Computed values

| crystal | symmetry | case | method | result |
|---|---|---|---|---|
| Ba2SrB2O6 | C2/m | - | r2SCAN | unit-cell edge length a 9.825 Å; lattice parameter b 5.494 Å; lattice constant c 6.893 Å |
| Mg14AgIn | P4/mmm | - | r2SCAN | unit-cell edge length a 6.260 Å; lattice constant c 8.959 Å |
| MoRh$_4$Pt$_4$ | I4/mmm | - | r2SCAN | unit-cell edge length a 8.194 Å; lattice constant c 3.894 Å; ρ$_{calc}$ 16.36 g/cm³; mean nearest-neighbour distance 2.704 Å; separation of the closest pair of atoms 2.687 Å |
| La3Zn2 | I4/mmm | - | r2SCAN | unit-cell edge length a 3.820 Å; lattice constant c 19.62 Å; ρ$_{calc}$ 6.349 g/cm³; mean nearest-neighbour distance 3.210 Å; separation of the closest pair of atoms 3.196 Å |
| Au$_3$NbTe$_4$ | P-43m | Se$_{Te}$, site fraction 1/16 | r2SCAN | unit-cell edge length a 6.267 Å; doped-site bond distance d$_{avg}$, averaged over the 4 nearest neighbours 2.595 Å; volume change per atom -0.627 % |
| γ-trititanium pentoxide | - | Pt$_{Ti}$ (site 2 of 2), site fraction 1/12 | r2SCAN | unit-cell edge length a 10.24 Å; lattice parameter b 5.055 Å; lattice constant c 7.081 Å; doped-site bond distance d$_{avg}$, averaged over the 6 nearest neighbours 2.320 Å; volume change per atom 0.280 % |
| Al$_6$P$_5$Sb | C2 | Ge$_{Sb}$, site fraction 1/4 | r2SCAN | unit-cell edge length a 12.46 Å; lattice parameter b 5.609 Å; lattice constant c 7.814 Å; doped-site bond distance d$_{avg}$, averaged over the 4 nearest neighbours 2.426 Å; volume change per atom -0.898 % |
| SrIn$_4$Ga$_3$ | P4/mmm | Al$_{Ga}$ (5-fold site), site fraction 1/12 | r2SCAN | unit-cell edge length a 4.954 Å; lattice constant c 8.179 Å; average distance from the dopant site to its nearest neighbor 2.504 Å; volume change per atom 0.153 % |